DFT results

When NpFe2Si2 (I4/mmm) (+4.5% biaxial strain in the (001) plane, other dimensions held) is calculated with GGA-PBEsol, the net magnetic moment is 0.57 μB per atom.
When Cu3InO6 (Cmmm) is calculated with LDA, the net magnetic moment is 0.00 μB per atom.
When MnNi7 (Cmmm) (on the lattice of MnPd7) is calculated with r²SCAN, the net magnetic moment is 1.18 μB per atom.
We ran MGGAC on CdVF6 (Fm-3m) (spins ferromagnetic) and found that its net magnetic moment is 0.12 μB per atom.
When Na2IrF6 (P-31m) (at 10 GPa) is calculated with GGA-PBEsol, the net magnetic moment is 0.11 μB per atom.
When MnIrO₄ (P2/m) ((100) plane strained biaxially by +2%) is calculated with HSE06 (remark: doubtful), the net magnetic moment is 0.33 μB per atom.
When MnNiF6 (R-3) is calculated with HSE06, the net magnetic moment is 0.62 μB per atom. When it is measured, the saturation moment per atom is 0.569 μB (LiSbF6 type, 4.2 K, magnetization vs 1/H).
When Cu₂CoCrO₄ (P3̄m1) (up-up-down spin configuration) is calculated with LDA+U, the net magnetic moment is 0.12 μB per atom.
When D019 Fe₃Ga (P6₃/mmc) (120° spin structure) is calculated with HSE06, the net magnetic moment is 0.00 μB per atom.
We ran MS-PBEl on CuAl₂O₄ (copper aluminate) (P4̄2m) and found that its net magnetic moment is 0.14 μB per atom.
When TiMo2VTe8 (Pmm2) is calculated with rev-vdW-DF2, the net magnetic moment is 0.04 μB per atom.
We ran GGA-PBEsol on Cu₂FeGeSe₄ (Pmn2₁) (remark: not the ground state) and found that its net magnetic moment is 0.47 μB per atom.